First-principles data

## La5Ag2Zn [I4/mcm, tetragonal], neutral lanthanum vacancy (V_La) (14-fold site), relative to the pure elements, supercell of 32 atoms
PET-OMat-S (machine-learned potential) results
defect formation energy: 0.9 eV